Computed values

Within ωB97X-D3(BJ), gaseous SnMe3(acac)⁺ (doublet, cation of: (acetylacetonato)trimethyltin) is found to have a minimum center–ligand bond length r(Sn–C) of 2.095 Å, a longest Sn–C distance from the central atom to a ligand of 2.740 Å, a minimum center–ligand bond length r(Sn–O) of 2.032 Å, a longest Sn–O distance from the central atom to a ligand of 2.062 Å, a smallest ∠(C–Sn–C) of 86 ° and a largest carbon–tin–carbon bond angle of 136 °.

Within PBE0-D3(BJ), gaseous Sn(C5Me5)2 is found to have a shortest Sn-C bond length (center to ligand) of 2.579 Å, a maximum centre–ligand Sn–C bond distance of 2.800 Å, an IAO net atomic charge on the central tin atom of 0.70 e and a QTAIM charge on the central Sn of 0.96 e.

Within ωB97X-D3(BJ), gaseous SnMe3(NMe2)⁻ (doublet, anion of: (dimethylamido)trimethyltin) (remark: the ion is at best metastable) is found to have a minimum center–ligand bond length r(Sn–C) of 2.186 Å, a longest Sn–C distance from the central atom to a ligand of 2.284 Å, an internuclear separation R(Sn–N) of 2.237 Å, a smallest ∠(C–Sn–C) of 95 °, a largest carbon–tin–carbon bond angle of 102 ° and a narrowest C–Sn–N angle of 92 °.

gaseous SnMe3(hfac) (hfac: hexafluoroacetylacetonato) was studied in PBE0-D3(BJ), where its shortest Sn-C bond length (center to ligand) equals 2.123 Å, its maximum centre–ligand Sn–C bond distance equals 2.140 Å, its shortest Sn-O bond length (center to ligand) equals 2.096 Å, its maximum centre–ligand Sn–O bond distance equals 2.666 Å, its IAO net atomic charge on the central tin atom equals 1.39 e and its QTAIM charge on the central Sn equals 1.83 e.

gaseous SnMe3(tBu)⁺ (doublet, cation of: (tert-butyl)trimethyltin) was studied in ωB97X-D3(BJ), where its minimum center–ligand bond length r(Sn–C) equals 2.109 Å, its longest Sn–C distance from the central atom to a ligand equals 2.493 Å, its smallest ∠(C–Sn–C) equals 100 ° and its largest carbon–tin–carbon bond angle equals 117 °.

gaseous SnMe2(iPr)⁺ (singlet, cation of: isopropyldimethyltin) was studied in ωB97X-D3(BJ), where its minimum center–ligand bond length r(Sn–C) equals 2.102 Å, its longest Sn–C distance from the central atom to a ligand equals 2.128 Å, its smallest ∠(C–Sn–C) equals 117 ° and its largest carbon–tin–carbon bond angle equals 122 °.

gaseous SnCpMe3⁺ (doublet, cation of: (cyclopentadienyl)trimethyltin) was studied in ωB97X-D3(BJ), where its minimum center–ligand bond length r(Sn–C) equals 2.109 Å, its longest Sn–C distance from the central atom to a ligand equals 3.742 Å, its smallest ∠(C–Sn–C) equals 116 °, its largest carbon–tin–carbon bond angle equals 117 °, its ∠(C–Sn–Cp)_min equals 80 ° and its maximum C–Sn–Cp angle equals 111 °.

gaseous SnEt4⁺ (doublet, cation of: tetraethyltin) was studied in ωB97X-D3(BJ), where its minimum center–ligand bond length r(Sn–C) equals 2.119 Å, its longest Sn–C distance from the central atom to a ligand equals 2.483 Å, its smallest ∠(C–Sn–C) equals 96 ° and its largest carbon–tin–carbon bond angle equals 119 °.

Within PBE0-D3(BJ), gaseous SnMe3Ph is found to have a shortest Sn-C bond length (center to ligand) of 2.144 Å, a maximum centre–ligand Sn–C bond distance of 2.147 Å, an IAO net atomic charge on the central tin atom of 1.17 e and a QTAIM charge on the central Sn of 1.62 e.

Within ωB97X-D3(BJ), gaseous SnMe3(Me-amd)⁺ (doublet, cation of: (N,N'-dimethylacetamidinato)trimethyltin) is found to have a minimum center–ligand bond length r(Sn–C) of 2.108 Å, a longest Sn–C distance from the central atom to a ligand of 2.120 Å, a minimum center–ligand bond length r(Sn–N) of 2.227 Å, a longest Sn–N distance from the central atom to a ligand of 2.866 Å, a smallest ∠(C–Sn–C) of 113 ° and a largest carbon–tin–carbon bond angle of 121 °.

Within ωB97X-D3(BJ), gaseous Sn(allyl)Me3⁻ (doublet, anion of: (allyl)trimethyltin) (remark: the ion is at best metastable) is found to have a minimum center–ligand bond length r(Sn–C) of 2.182 Å, a longest Sn–C distance from the central atom to a ligand of 4.029 Å, a smallest ∠(C–Sn–C) of 96 °, a largest carbon–tin–carbon bond angle of 101 °, a smallest C-Sn-allyl angle of 79 degrees and a largest C-Sn-allyl angle of 174 degrees.

gaseous SnMe3(CH2SiMe3)⁺ (doublet, cation of: trimethyl(trimethylsilylmethyl)tin) was studied in ωB97X-D3(BJ), where its minimum center–ligand bond length r(Sn–C) equals 2.108 Å, its longest Sn–C distance from the central atom to a ligand equals 2.342 Å, its smallest ∠(C–Sn–C) equals 89 ° and its largest carbon–tin–carbon bond angle equals 118 °.

Within ωB97X-D3(BJ), gaseous Sn(allyl)2 (name: bis(allyl)tin) is found to have a minimum center–ligand bond length r(Sn–C) of 2.222 Å, a longest Sn–C distance from the central atom to a ligand of 4.108 Å and an allyl-Sn-allyl angle of 79 degrees.

Within PBE0-D3(BJ), gaseous SnMe3(CH2SiMe3) is found to have a shortest Sn-C bond length (center to ligand) of 2.151 Å, a maximum centre–ligand Sn–C bond distance of 2.155 Å, an IAO net atomic charge on the central tin atom of 1.18 e and a QTAIM charge on the central Sn of 1.61 e.

Within ωB97X-D3(BJ), gaseous SnCpMe3 (name: (cyclopentadienyl)trimethyltin) is found to have a minimum center–ligand bond length r(Sn–C) of 2.121 Å, a longest Sn–C distance from the central atom to a ligand of 3.621 Å, a smallest ∠(C–Sn–C) of 110 °, a largest carbon–tin–carbon bond angle of 112 °, a ∠(C–Sn–Cp)_min of 84 ° and a maximum C–Sn–Cp angle of 119 °.

Within ωB97X-D3(BJ), gaseous SnMe3(GeH3)⁻ (doublet, anion of: (germyl)trimethyltin) (remark: the ion is at best metastable) is found to have a minimum center–ligand bond length r(Sn–C) of 2.186 Å, a longest Sn–C distance from the central atom to a ligand of 2.247 Å, an internuclear separation R(Sn–Ge) of 2.807 Å, a smallest ∠(C–Sn–C) of 97 °, a largest carbon–tin–carbon bond angle of 100 ° and a narrowest C–Sn–Ge angle of 98 °.

Within ωB97X-D3(BJ), gaseous SnMe3F⁻ (doublet, anion of: fluorotrimethyltin) (remark: the ion is at best metastable) is found to have a minimum center–ligand bond length r(Sn–C) of 2.177 Å, a longest Sn–C distance from the central atom to a ligand of 2.280 Å, an internuclear separation R(Sn–F) of 2.114 Å, a smallest ∠(C–Sn–C) of 96 °, a largest carbon–tin–carbon bond angle of 103 ° and a narrowest C–Sn–F angle of 92 °.

gaseous SnCpMe3⁻ (doublet, rearranged, anion of: (cyclopentadienyl)trimethyltin) was studied in ωB97X-D3(BJ), where its distance between the closest pair of tin and carbon atoms equals 2.158 Å.

Within r²SCAN+rVV10, single tin atom on free-standing graphene with a divacancy whose 4 rim atoms alternate N, O, N, ... (saddle-point geometry for through-sheet diffusion) is found to have a shortest Sn–C distance d_min of 2.06 Å and a structural deformation energy of the sheet of 4.45 eV.

Within ωB97X-D3(BJ), gaseous SnMe3(dmae)⁻ (doublet, anion of: (2-dimethylaminoethoxo)trimethyltin) (remark: the ion is at best metastable) is found to have a minimum center–ligand bond length r(Sn–C) of 2.173 Å, a longest Sn–C distance from the central atom to a ligand of 2.278 Å, an internuclear separation R(Sn–O) of 2.173 Å, an internuclear separation R(Sn–N) of 5.598 Å, a smallest ∠(C–Sn–C) of 96 ° and a largest carbon–tin–carbon bond angle of 103 °.

Within ωB97X-D3(BJ), gaseous SnMe(vinyl)⁺ (doublet, cation of: methyl(vinyl)tin) is found to have a minimum center–ligand bond length r(Sn–C) of 2.094 Å, a longest Sn–C distance from the central atom to a ligand of 2.134 Å and an angle subtended at Sn by two C atoms of 119 °.

gaseous SnMe3(O2CH)⁻ (doublet, rearranged, anion of: (formato)trimethyltin) was studied in ωB97X-D3(BJ), where its distance between the closest pair of tin and carbon atoms equals 2.162 Å and its distance between the closest pair of tin and oxygen atoms equals 2.395 Å.

Within ωB97X-D3(BJ), gaseous Sn(vinyl)4⁺ (doublet, cation of: tetravinyltin) is found to have a minimum center–ligand bond length r(Sn–C) of 2.078 Å, a longest Sn–C distance from the central atom to a ligand of 2.203 Å, a smallest ∠(C–Sn–C) of 76 ° and a largest carbon–tin–carbon bond angle of 119 °.